Within ωB97M-V/C-PCM//B3LYP-D4, the aqueous oxidation of the Ge-Ge bond of Ge(GeH3)F2-GeH3 (a cluster model of germanium) by HO2⁻ (3 further explicit waters, etchant at 1 mol/L, multistep oxidation) (remark: this method missed its lab check; no saddle was found, so a constrained structure stands in for it) is found to have an activation free energy from the separated reactants to the first transition state (Ge–O bond formation) at 25 °C of 15.2 kJ mol⁻¹.
Within PBE0-D3(BJ)/SMD//B3LYP-D4, neutral aqueous hydrolysis of Ge(OGeH3)(OH)2–OGeH3 (a cluster mimicking GeO2) at the Ge–O bond (3 additional explicit water molecules, pure water, associative mechanism) (remark: this method missed its lab check; in ωB97M-V/SMD it lies below a neighboring minimum, so is no barrier from that side) is found to have an activation free energy from the separated reactants to the first transition state (Ge–O bond formation) at 25 °C of 35.2 kJ mol⁻¹, a Gibbs free energy of TS2 (2 H transfers) relative to the separated reactants at 25 °C of 55.9 kJ mol⁻¹ and a TS3 free energy referenced to the free reactants (H transfer, 25 °C) of 58.1 kJ mol⁻¹.